compound  method  remark  result
a single Nb adatom on Rh(100)  DFT-PBEsol  the same calculation in r2SCAN+rVV10 missed its lab check on barriers; the adatom is metastable, as it's lower once it enters or rearranges the surface  E_d (hopping, easiest direction) 1.095 eV; activation barrier for atomic exchange between the adatom and the surface layer 1.259 eV
a single Ti adatom on Al(111) under 1.5% of biaxial compression  DFT-PBEsol  not checked against measurements  E_d (hopping, easiest direction) 0.098 eV
Cr_1 on Ti(0001)  r2SCAN+rVV10  this method missed its lab check on barriers  E_d (hopping, easiest direction) 0.009 eV